r2SCAN+rVV10 run on amorphous As2Se3, reaction As-Se + HCl → As-Cl + H-Se of one molecule with one As-Se bond, at one 2.41 Å bond picked as typical, with the attacked As bonded to 3 Se, and the leaving Se to 2 As at an angle of 93° to the bond, at the transition state (remark: a learned potential made the glass; the highest of 2 saddles) finished: Bader charge on As at the site of attack = 0.54 e, net Bader charge on the departing Se = -0.23 e, net Bader charge on the reacting molecule's Cl = -0.54 e, Bader charge q(H) of the transferred atom = 0.24 e